Simulation summary

compound  symmetry  method  energy of mixing from KCd2InSe2S2 and KMg2InSe2S2 in the Fmm2 structure [meV/atom]
KMgCdInSe2S2  C2  DFT-HSE06  0.187